Nb2CN (P3m1, no. 156) by DFT (PBEsol) → computed energy gap 0.00 eV
matlockite-type BaFI (P4/nmm) by DFT (PBE) → computed energy gap 4.06 eV
PbTe (Fm-3m, no. 225), on the lattice of BaTe by HSE06@PBE → computed energy gap 1.40 eV [experimental value: unstrained PbTe (rock-salt, Fm-3m): band gap 0.3 eV]
AgCs2SbCl6 double perovskite, +3.6% biaxial strain in the (111) plane, other dimensions held by HSE06@PBE → computed energy gap 2.39 eV